Crystal, Symmetry, Theory, Computed band gap [eV]
HfSb2, #139, r2SCAN meta-GGA, 0.0